DFT results

crystal; symmetry; system; method; result
TiMoSeTe3; C2/m; two-dimensional (2D) nanosheet, 1L nanosheet; r2SCAN+rVV10; "mean nearest-neighbor separation 2.628 angstrom; out-of-plane distance between the outermost atoms 3.708 angstrom; unit-cell edge length a 3.502 angstrom; cell parameter along the b axis 6.232 angstrom"
LaPt2ZnSi(100) slab; P4/nmm; 4.2 Å slab; r²SCAN; "mean nearest-neighbor separation 2.528 angstrom; z_max − z_min of the slab's atomic positions 2.569 angstrom; closest atom–atom distance 2.362 angstrom"
Ba2SrGe6(100) slab; Immm; 7.0 Å slab; r²SCAN; "mean nearest-neighbor separation 2.694 angstrom; z_max − z_min of the slab's atomic positions 4.899 angstrom; closest atom–atom distance 2.396 angstrom"
BaNiSn(001) slab; P213; 10.3 Å slab; r²SCAN; "mean nearest-neighbor separation 2.624 angstrom; z_max − z_min of the slab's atomic positions 8.605 angstrom; closest atom–atom distance 2.419 angstrom"
Fe4Pt5Ni(101) slab; P4/mmm; 10.6 Å slab; GGA-PBEsol; "mean nearest-neighbor separation 2.530 angstrom; z_max − z_min of the slab's atomic positions 10.01 angstrom; closest atom–atom distance 2.380 angstrom"
Pt3Pd2Cu; P-3m1; (10-10) surface, 7.1 Å film; r²SCAN; "mean nearest-neighbor separation 2.641 angstrom; z_max − z_min of the slab's atomic positions 6.072 angstrom; closest atom–atom distance 2.563 angstrom"
Cu2Sb3(10-10) slab; R-3c; 8.1 Å slab; GGA-PBEsol; "mean nearest-neighbor separation 2.583 angstrom; z_max − z_min of the slab's atomic positions 6.814 angstrom; closest atom–atom distance 2.552 angstrom"
LaPdCuSn2; P21/m; (010) surface, 8.9 Å film; r²SCAN; "mean nearest-neighbor separation 2.745 angstrom; z_max − z_min of the slab's atomic positions 7.214 angstrom; closest atom–atom distance 2.571 angstrom"